Computed values

zinc hexafluorosilicate [R-3, no. 148], (01-12) surface; r2SCAN+rVV10; electron affinity χ from a semilocal functional 3.70 eV; E_vac − E_VBM (semilocal DFT) 10.52 eV
KPt2Se3 [P-3m1, no. 164]; r2SCAN; volume per atom 26.1 Å3/atom
La2Sn2SiO9 [C2/m, no. 12]; r2SCAN; hole self-trapping energy 0.99 eV; hole polaron level depth (ε_pol − E_VBM) 2.48 eV
TmAgSn [P6_3mc, no. 186], neutral point defect V_Sn; r2SCAN+rVV10 (remark: 4f moments left out); change in total cell magnetization due to one vacancy 0.00 Bohr magnetons